Calculated properties

Calculations on Zn2Ge2PAs3 [No. 42] with PET-OMat-S (machine-learned potential) yield a volume of 23 Å³/atom.
Calculations on CoIr5Si3 [No. 119] with GGA-PBEsol yield a volume of 14 Å³/atom.